RuMg3O6 (R-3, No. 148) | r2SCAN meta-GGA | V/N: 10.7 Å³/atom
ScGeTe3 (P21/m, No. 11) | r²SCAN+rVV10 | V/N: 29.7 Å³/atom